DFT results

When gaseous AlMe3(PH3) (name: trimethyl(phosphine)aluminium) is calculated with B2GP-PLYP-D3(BJ)//ωB97X-D3(BJ) (remark: not checked against measurements), the vertical ionization energy is 9.13 eV and the AIE is 8.10 eV.
When gaseous Mg(NH2)(NEt2) (name: amido(diethylamido)magnesium) is calculated with PBE0-D3(BJ)//ωB97X-D3(BJ) (remark: not checked against measurements), the vertical ionization energy is 7.18 eV, the AIE is 6.92 eV, the EA_ad is 0.26 eV and the vertical detachment energy of the anion is 0.98 eV.
When gaseous AsH2(NH2) (name: aminoarsine) is calculated with CCSD(T)//ωB97X-D3(BJ) (remark: not checked against measurements), the vertical ionization energy is 9.99 eV and the AIE is 8.72 eV.
When gaseous GeMeF2 (name: difluoro(methyl)germanium) is calculated with r2SCAN-D4//ωB97X-D3(BJ) (remark: not checked against measurements), the vertical ionization energy is 9.44 eV, the AIE is 8.35 eV, the vertical electron affinity (VEA) is 1.66 eV, the EA_ad is 2.35 eV and the vertical detachment energy of the anion is 2.76 eV.
We ran PBE0-D3(BJ)//ωB97X-D3(BJ) on gaseous AsH (name: arsenic monohydride) (remark: not checked against measurements) and found that its vertical ionization energy is 9.63 eV, its vertical electron affinity (VEA) is 1.02 eV, its EA_ad is 1.03 eV and its vertical detachment energy of the anion is 1.02 eV.
We ran CCSD(T)//ωB97X-D3(BJ) on gaseous SiH2FBr (name: bromofluorosilane) and found that its vertical ionization energy is 11.29 eV and its AIE is 10.88 eV.
When gaseous TeHBr (name: bromohydridotellurium) is calculated with CCSD(T)//ωB97X-D3(BJ) (remark: not checked against measurements), the vertical ionization energy is 8.77 eV, the AIE is 8.76 eV, the vertical electron affinity (VEA) is 0.76 eV, the EA_ad is 1.79 eV and the vertical detachment energy of the anion is 2.54 eV.
When gaseous CI (name: iodomethylidyne radical) is calculated with B2GP-PLYP-D3(BJ)//ωB97X-D3(BJ) (remark: not checked against measurements), the vertical ionization energy is 8.56 eV, the vertical electron affinity (VEA) is 1.44 eV, the EA_ad is 1.72 eV and the vertical detachment energy of the anion is 1.96 eV.
When gaseous InMe(OtBu) (name: (tert-butoxo)(methyl)indium) is calculated with r2SCAN-D4//ωB97X-D3(BJ) (remark: not checked against measurements), the vertical ionization energy is 7.19 eV, the AIE is 6.36 eV, the vertical electron affinity (VEA) is 1.22 eV, the EA_ad is 1.65 eV and the vertical detachment energy of the anion is 1.79 eV.
We ran ωB97M-V//ωB97X-D3(BJ) on gaseous InMe2(SiMe3) (name: dimethyl(trimethylsilyl)indium) (remark: not checked against measurements) and found that its vertical ionization energy is 8.09 eV, its AIE is 7.26 eV, its EA_ad is 0.44 eV and its vertical detachment energy of the anion is 1.10 eV.
When gaseous Bi(OH) (name: hydroxobismuth) is calculated with CCSD(T)//ωB97X-D3(BJ) (remark: not checked against measurements), the vertical ionization energy is 7.80 eV, the AIE is 7.79 eV, the vertical electron affinity (VEA) is 0.98 eV, the EA_ad is 1.13 eV and the vertical detachment energy of the anion is 1.13 eV.
We ran PBE0-D3(BJ)//ωB97X-D3(BJ) on gaseous InH2(iPr) (name: dihydrido(isopropyl)indium) (remark: not checked against measurements) and found that its vertical ionization energy is 8.66 eV, its AIE is 7.64 eV, its vertical electron affinity (VEA) is 0.26 eV, its EA_ad is 0.54 eV and its vertical detachment energy of the anion is 1.17 eV.
We ran B2GP-PLYP-D3(BJ)//ωB97X-D3(BJ) on gaseous AsH2(NEtMe) (name: (ethylmethylamino)arsine) (remark: not checked against measurements) and found that its vertical ionization energy is 8.32 eV.
We ran r2SCAN-D4//ωB97X-D3(BJ) on gaseous P(SiH3)2 (name: bis(silyl)phosphorus) (remark: not checked against measurements) and found that its vertical ionization energy is 9.25 eV, its first adiabatic ionization energy (cation relaxes to a rearranged structure) is 7.48 eV, its vertical electron affinity (VEA) is 2.00 eV, its EA_ad is 2.29 eV and its vertical detachment energy of the anion is 2.49 eV.
When gaseous GaMe(O2CH) (name: (formato)(methyl)gallium) is calculated with B2GP-PLYP-D3(BJ)//ωB97X-D3(BJ) (remark: not checked against measurements), the vertical ionization energy is 7.85 eV, the AIE is 6.65 eV, the vertical electron affinity (VEA) is 0.96 eV, the EA_ad is 1.60 eV and the vertical detachment energy of the anion is 2.17 eV.
When gaseous TeH(NCO) (name: hydrido(isocyanato)tellurium) is calculated with CCSD(T)//ωB97X-D3(BJ) (remark: not checked against measurements), the vertical ionization energy is 8.86 eV, the AIE is 8.76 eV, the vertical electron affinity (VEA) is 0.44 eV, the EA_ad is 1.60 eV and the vertical detachment energy of the anion is 2.85 eV.